Calculated properties

crystal, symmetry, theory, result, lab value
Rb2PbF4, Pnma, DFT-r2SCAN, high-frequency dielectric constant 2.47; lowest optical phonon frequency at Γ 22 cm-1; maximum zone-center phonon frequency with LO-TO splitting 467 cm-1, -
CaAs2O6, P-31m, DFT-r2SCAN, high-frequency dielectric constant 3.35, -
KLiHfTe3, Cmcm, DFT-r2SCAN, high-frequency dielectric constant 8.90; lowest optical phonon frequency 29 cm-1; maximum zone-center phonon frequency with LO-TO splitting 390 cm-1; greatest of the three principal refractive indices 3.43; largest principal component of the Born dynamical charge on hafnium 8.55 e, -
Rb2AgVSe4, Fddd, DFT-r2SCAN, high-frequency dielectric constant 4.99, -
cubic SrF2, Fm-3m, DFT-r2SCAN, high-frequency dielectric constant 2.16; lowest optical phonon frequency 221 cm-1; highest phonon frequency 388 cm-1, electronic permittivity = 2.08 (fluorite)
NbICl4, C2/c, DFT-r2SCAN, high-frequency dielectric constant 4.86, -
Li3ScBr6, C2/m, DFT-r2SCAN, high-frequency dielectric constant 3.42; lowest optical phonon frequency 60 cm-1; maximum zone-center phonon frequency with LO-TO splitting 343 cm-1; greatest of the three principal refractive indices 1.89; largest principal component of the Born dynamical charge on scandium 3.88 e, -
CsBa2Br4Cl, I4/mcm, DFT-r2SCAN, high-frequency dielectric constant 3.13, -
SrIF, P63/mmc, DFT-r2SCAN, high-frequency dielectric constant 3.40; lowest optical phonon frequency 55 cm-1; highest phonon frequency 318 cm-1, -
AgSb2Se3Cl, P21/m, DFT-r2SCAN, high-frequency dielectric constant 14.25, -
CuTaCl6, R3, DFT-r2SCAN, high-frequency dielectric constant 5.10; lowest optical phonon frequency -22 cm-1; maximum zone-center phonon frequency with LO-TO splitting 364 cm-1, -
NbPO5, P2/m, DFT-r2SCAN, high-frequency dielectric constant 3.75; lowest optical phonon frequency -68 cm-1; maximum zone-center phonon frequency with LO-TO splitting 1290 cm-1; greatest of the three principal refractive indices 1.99; largest principal component of the Born dynamical charge on niobium 10.55 e, -
sulvanite (Cu3VS4), -, DFT-r2SCAN, high-frequency dielectric constant 6.83; lowest optical phonon frequency at Γ 93 cm-1; maximum zone-center phonon frequency with LO-TO splitting 460 cm-1, -
Li2MgGeO4, C2/m, DFT-PBEsol, high-frequency dielectric constant 3.62; lowest optical phonon frequency at Γ 111 cm-1; maximum zone-center phonon frequency with LO-TO splitting 750 cm-1; static birefringence Δn(0) 2.68; lowest polar phonon frequency 148 cm-1, -
TaOCl2, C2/m, DFT-HSE06, high-frequency dielectric constant 3.89; lowest optical phonon frequency at Γ 61 cm-1; maximum zone-center phonon frequency with LO-TO splitting 860 cm-1; largest principal component of the Born dynamical charge on tantalum 8.97 e; greatest of the three principal refractive indices 2.21, -
Cs2Sr2W3O12, P213, DFT-r2SCAN, high-frequency dielectric constant 2.53; lowest optical phonon frequency at Γ -39 cm-1; maximum zone-center phonon frequency with LO-TO splitting 975 cm-1, -
MgGaAlSe4, I-4, DFT-r2SCAN, high-frequency dielectric constant 5.47, -
Na4Ti3OsO12, Pc, DFT-PBEsol, high-frequency dielectric constant 10.38; lowest optical phonon frequency at Γ 74 cm-1; maximum zone-center phonon frequency with LO-TO splitting 873 cm-1; largest principal component of the Born dynamical charge on titanium 8.44 e; greatest of the three principal refractive indices 3.23, -
BiBO3, P21/c, DFT-HSE06, high-frequency dielectric constant 3.95; lowest optical phonon frequency at Γ 50 cm-1; maximum zone-center phonon frequency with LO-TO splitting 1372 cm-1, -
Sr3B2N4, Pm-3m, DFT-r2SCAN, high-frequency dielectric constant 3.88; lowest optical phonon frequency at Γ 17 cm-1; maximum zone-center phonon frequency with LO-TO splitting 1763 cm-1, -
Rb2Te2, Pbam, DFT-r2SCAN, high-frequency dielectric constant 5.57, -
LuBi2O4Br, P4/mmm, DFT-r2SCAN, high-frequency dielectric constant 5.45, -
BiRhTe, P213, DFT-r2SCAN, high-frequency dielectric constant 32.73; lowest optical phonon frequency at Γ 74 cm-1; maximum zone-center phonon frequency with LO-TO splitting 209 cm-1; average polar-mode frequency ⟨ω⟩ 125 cm-1, -
GeOsS, Pmn21, DFT-r2SCAN, high-frequency dielectric constant 16.65; lowest optical phonon frequency at Γ 111 cm-1; maximum zone-center phonon frequency with LO-TO splitting 451 cm-1, -